DFT results

Task: estimate the HSE06 result for Cs₂RbOsO₄ (C2, No. 5).
Answer: maximum absolute local magnetic moment on Os (atomic-sphere integration) 0.35 Bohr magnetons and maximum absolute local magnetic moment on O (atomic-sphere integration) 0.20 Bohr magnetons

Task: estimate the HSE06 result for Na2AgF6 (P21/c).
Answer: maximum absolute local magnetic moment on Ag (atomic-sphere integration) 0.38 Bohr magnetons and maximum absolute local magnetic moment on F (atomic-sphere integration) 0.23 Bohr magnetons